When the band of the O-H stretch of OH bonded to Hf (3 modes per cell) at the reacting site before the step O-H* + HfI4 → O-HfI3* + HI on hydroxylated monoclinic HfO2(-111), with 2.3 terminal OH and 2.3 bridging OH per nm² (1.3 nm² cell) is calculated with rev-vdW-DF2, the mean length of the stretching bonds is 0.972 Å.
When the band of the antisymmetric Hf-Cl stretch of Cl bonded to Hf (2 modes per cell) at the reacting site after the step Ge-H* + HfCl4 → Ge-HfCl3* + HCl on H–Ge(111) (one Ge–H bond per surface Ge) (1.2 nm² surface cell) is calculated with PBEsol (remark: the product may have lower forms), the mean length of the stretching bonds is 2.294 Å.
We ran r2SCAN+rVV10 on the band of the symmetric N-H stretch of weakly hydrogen-bonded NH2 bonded to Si (one mode per cell) at the reacting site before the step N-H* + SiH2I2 → N-SiH2I* + HI on (0001) face of beta-Si₃N₄ carrying 6.0 NH₂ sites and 6.0 NH sites per nm² (1.5 nm² surface cell) and found that its mean length of the stretching bonds is 1.011 Å, its Cartesian force constant between the bond's two atoms (along the bond) is 41.9 eV/Å² and its hydrogen-bond length from H to N is 2.24 Å.
When the band of the symmetric C-H stretch of CH3 bonded to three Ru (one mode per cell) at the reacting site before the step Me* + H* → CH4 (earlier: CH4 dissociates at a bond to H) on bare Ru(0001) (1.0 nm² cell) is calculated with rev-vdW-DF2, the mean length of the stretching bonds is 1.130 Å.
We ran HSE06-D3(BJ) on the band of the antisymmetric Al-N stretch of NH bonded to three Al (mixed with the skeletal bend at NH bonded to three Al; one mode per cell) at the reacting site after the step N-H* + HfCl4 → N-HfCl3* + HCl on AlN(10-10), with one NH2 on each top Al and one H on each top N (0.9 nm² cell) (remark: the product may have lower forms) and found that its mean length of the stretching bonds is 1.874 Å.
We ran rev-vdW-DF2 on the band of the Mo-N stretch of N bonded to C and Mo (mixed with the rock of CH3 bonded to C; C-N stretch of N bonded to C and Mo; one mode per cell) at the reacting site after the step O-H* + Mo(NtBu)2(NMe2)2 → O-Mo(NtBu)2(NMe2)* + HNMe2 on α-cristobalite SiO₂(101) with a single-silanol density of 4.9 nm⁻² (1.6 nm² surface cell) (remark: the product may have lower forms) and found that its mean length of the stretching bonds is 1.787 Å.
When the band of the Hf-N stretch of N bonded to two C and Hf (mixed with the rock of CH3 bonded to C; skeletal bend at N bonded to two C and Hf; 3 modes per cell) at the reacting site after the step Si-H* + Hf(NEtMe)4 → Si-Hf(NEtMe)3* + HNEtMe on Si(100)-(2×1), with one H on each dimer atom (1.2 nm² cell) is calculated with rev-vdW-DF2 (remark: the product may have lower forms), the mean length of the stretching bonds is 2.017 Å.
We ran r2SCAN+rVV10 on the band of the O-H stretch of OH bonded to two Al (the higher in wavenumber of 2 such; 3 modes per cell) at the reacting site before the step O-H* + MoF6 → O-MoF5* + HF on hydroxylated α-Al₂O₃(0001) (15.3 bridging OH/nm²) (1.4 nm² surface cell) and found that its mean length of the stretching bonds is 0.957 Å and its Cartesian force constant between the bond's two atoms (along the bond) is 51.1 eV/Å².
We ran r2SCAN+rVV10 on the band of the antisymmetric Mo-O stretch of O bonded to Mo and Zr (2 modes per cell) at the reacting site after the step O-H* + MoO2Cl2 → O-MoO2Cl* + HCl on hydroxylated monoclinic ZrO2(-111), with 4.5 bridging OH per nm² (1.3 nm² cell) (remark: the product may have lower forms) and found that its mean length of the stretching bonds is 1.773 Å and its Cartesian force constant between the bond's two atoms (along the bond) is 31.4 eV/Å².
We ran r2SCAN+rVV10 on the band of the C-H stretch of CH bonded to three C (5 modes per cell) at the reacting site before the step C-H* + MoO2Cl2 → C-MoO2Cl* + HCl on diamond (111) face with all top-layer carbon atoms singly terminated by hydrogen (0.9 nm² surface cell) and found that its mean length of the stretching bonds is 1.106 Å and its Cartesian force constant between the bond's two atoms (along the bond) is 26.5 eV/Å².
We ran rev-vdW-DF2 on the band of the symmetric Hf-Cl stretch of Cl bonded to Hf (one mode per cell) at the reacting site after the step O-H* + HfCl4 → O-HfCl3* + HCl on hydroxylated (111) surface of bixbyite In₂O₃ with a bridging OH density of 3.4 nm⁻² (1.8 nm² surface cell) (remark: the product may have lower forms) and found that its mean length of the stretching bonds is 2.406 Å.
When the band of the Si-H stretch of SiH bonded to three C (one mode per cell) at the reacting site before the step SiH3(g) + H* → SiH4(g) (at a surface Si atom) on H-covered 4H-SiC(0001) (1.0 nm² cell) is calculated with PBEsol, the mean length of the stretching bonds is 1.506 Å.
We ran r2SCAN+rVV10 on the band of the symmetric Zn-F stretch of F bonded to three Zn (mixed with the motion of the slab's own bonds; 6 modes per cell) on fluorinated wurtzite ZnO(0001), with 5.6 bridging F per nm² (1.1 nm² cell) (remark: the slab has an unscreened polarization field) and found that its mean length of the stretching bonds is 2.138 Å and its Cartesian force constant between the bond's two atoms (along the bond) is 1.7 eV/Å².
We ran PBEsol on the band of the Si-H stretch of SiH bonded to two Cl and Si (one mode per cell) at the reacting site after the step SiH2Cl2(g) → SiHCl2* + H* (at the two atoms of one dimer (bare Si and bare Si)) on clean Si0.75Ge0.25(001)-2×1 (2.4 nm² cell) (remark: the product may have lower forms) and found that its mean length of the stretching bonds is 1.496 Å.